First-principles data

At the PET-OMAD-S (machine-learned potential) level, Be₅Se₂Te₃ (No. 119) shows an E_form of -0.50 eV per atom.